First-principles data

formula & case & method & remark & integrated IR absorption intensity per cell, polarised along the surface normal [km/mol] \\
\hline
otherwise H-saturated Si(110) surface & band of the wag of AsH2 bonded to Ge (mixed with the bend of GeH bonded to Ge and two Si; rock of AsH2 bonded to Ge; one mode per cell) at the reacting site after the step AsH3(g) → AsH2* + H* (at two bonded surface atoms (bare Ge and bare Ge)), 1.3 nm² supercell & r2SCAN+rVV10 & not checked against measurements; the product may have lower forms & 0.9 \\